I41/amd Sn(101)/I-42m Cu2CdGeSe4(103) interface | r2SCAN+rVV10 with HSE06 band edges (remark: this method failed a lab check: a barrier's change between two metals on one substrate) | n-type Schottky barrier height 0.21 eV | p-type Schottky barrier height 0.61 eV
Re2P on AlN(0001) | r2SCAN with HSE06 band edges (remark: this method failed its lab check) | n-type Schottky barrier height 1.92 eV | p-type Schottky barrier height 3.69 eV
P63/mmc Sm(0001)/F-43m GaSb(110) interface | r2SCAN+rVV10 with HSE06 band edges (remark: this method failed a lab check: a barrier's change between two metals on one substrate; 4f levels left out) | n-type Schottky barrier height 0.36 eV | p-type Schottky barrier height 0.25 eV
β-Ga2O3(010)–CoAl interface | r2SCAN with HSE06 band edges (remark: this method failed its lab check) | n-type Schottky barrier height 0.21 eV | p-type Schottky barrier height 3.98 eV